r2SCAN predicts that Sc5CAs2 [Pbam] has a formation energy from the elements of -1.03 eV/atom.